First-principles data

Compound; Space group; System; Functional; Remark; Ionization energy [eV]; lab value
(100)-oriented In5GaSb6 surface; C2, no. 5; 13.7 Å thick; PBEsol+D3(BJ); -; 4.4; -
Cd4ZnSSe4; R3m; (11-20) surface, 8.4 Å film; HISS; -; 6.7; -
InGa2As3; C2; (100) surface, 6.1 Å film; r2SCAN; -; 5.1; -
MgSb2F8; -; isolated sheet; r2SCAN; -; 7.2; -
(100)-oriented Ga2BAs2Sb surface; Imm2, no. 44; 7.8 Å thick; r2SCAN; -; 5.3; -
(110)-oriented Ni2Ge3O8 surface; C2/m, no. 12; 14.6 Å thick; HSE06; -; 7.7; -
(11-20)-oriented PbVAsO6 surface; P312, no. 149; 5.0 Å thick; HISS+SOC; -; 9.1; -
Li2O; P42/mnm; (100) surface, 10.7 Å film; HSE06; -; 4.1; -
(110)-oriented Rb3CrH6 surface; Fm-3m, no. 225; 6.2 Å thick; r2SCAN; -; 3.4; -
(11-20)-oriented Al5PSb4 surface; R3m, no. 160; 6.4 Å thick; r2SCAN; -; 5.3; -
LiI; Fm-3m; (110) surface, 8.4 Å film; PBEsol; -; 5.8; LiI (Fm-3m): ionisation energy = 7.3 eV (photoemission threshold)
LiLa2ReO6; P21/c; (010) surface, 5.7 Å film; r2SCAN+rVV10; -; 4.9; -
(10-10)-oriented hexagonal cadmium telluride surface; -; 4.0 Å thick; PBE0@PBE; -; 6.2; CdTe (F-43m): ionisation energy = 5.8 eV
HfTiSnS6; Cm; sheet, 3 layers; HSE06+D3(BJ); doubtful; 7.1; -
(010)-oriented BeZnS2 surface; Pmc2_1, no. 26; 18.8 Å thick; HSE06; -; 6.6; -
Rb2AgCl7; C2/m; (010) surface, 10.3 Å film; LDA; -; 6.8; -
(010)-oriented BiTeS surface; C2/m, no. 12; 4.3 Å thick; HSE06; -; 4.7; -
(100)-oriented indium sulphide surface; Imm2, no. 44; 11.8 Å thick; PBEsol; -; 6.3; -
(001)-oriented RbSb surface; P2_12_12_1, no. 19; 19.1 Å thick; HSE06; -; 2.4; -
(010)-oriented KAs2 surface; C2/m, no. 12; 10.9 Å thick; PBEsol; -; 3.4; -
(001)-oriented NbSeI surface; F-43m, no. 216; 10.7 Å thick; PBEsol; -; 4.6; -
HgPH3; P21/m; sheet, 1 layer; HISS+SOC; -; 5.9; -
(010)-oriented HCdOF surface; Pmn2_1, no. 31; 11.0 Å thick; HSE12s; -; 8.3; -
(010)-oriented silver indium telluride surface; Pna2_1, no. 33; 9.1 Å thick; N12-SX; -; 5.5; -
(100)-oriented MgTl2SiTe4 surface; I-42m, no. 121; 16.7 Å thick; TM; -; 5.5; -
(010)-oriented TlHgCl3 surface; Pnma, no. 62; 8.6 Å thick; HSE06; -; 7.3; -
(100)-oriented CdHg2SSe2 surface; Cmc2_1, no. 36; 19.2 Å thick; HSE06; -; 6.1; -
(010)-oriented RbNbS3 surface; Cmc2_1, no. 36; 12.2 Å thick; r2SCAN; -; 4.7; -
Cd3ZnS3Se; Cm; (010) surface, 8.1 Å film; HSE06; -; 6.6; -
(010)-oriented Cd2ZnSeTe2 surface; Cmc2_1, no. 36; 3.8 Å thick; sX-LDA; -; 6.1; -
HfZr3S8; R-3m; sheet, 1 layer; TASK; -; 6.9; -
SrGe2I6; -; neutral I vacancy (next to 1 Ge and 2 Sr) in a sheet, 27-atom cell; r2SCAN; doubtful; 4.9; -